YCoSn [P4/nmm] by r2SCAN meta-GGA → enthalpy of formation -0.52 eV per atom
DyMn2Si2 [I4/mmm] by r2SCAN meta-GGA → modulus of rigidity 90 GPa, Young modulus 219 GPa